When the (0 1 0) facet of Nb3CN2 [Immm] (8.8 Å film) is calculated with LDA, the work function is 3.83 eV.